Calculated properties

According to r2SCAN+rVV10, InMe3 adsorbed on GaAs(110), with one OH on each top Ga and one H on each top As (coverage 0.74 per nm², intact) (remark: the surface is metastable, as it has a lower form; at best metastable, as a reacted form is lower in r2SCAN+rVV10) has a deformation energy of the surface of 0.16 eV, a deformation energy of the adsorbate of 0.13 eV, an interaction energy of the deformed adsorbate and surface of -1.41 eV and a nonlocal dispersion term of the adsorption energy of -0.33 eV.